Task: estimate the DFT (PBEsol) result for rhombohedral ordered AgTa0.5Nb0.5O3 in R3 (-1.5% biaxial strain in the (0001) plane).
Answer: volume 12 Å³ per atom